Within PBEsol+DMFT, Ba2 Cl6 Cu1 (space group I4/mmm, tetragonal) is found to have a largest persistent d-electron local moment in the paramagnet of 0.079 μB, a maximum short-time (τ = 0) d-shell moment of 0.480 μB and a quasiparticle mass enhancement 1/Z of 1.052.
AgMnPO5 (space group P-1) was studied in PBEsol+DMFT, where its largest persistent d-electron local moment in the paramagnet equals 2.921 μB and its maximum short-time (τ = 0) d-shell moment equals 3.097 μB.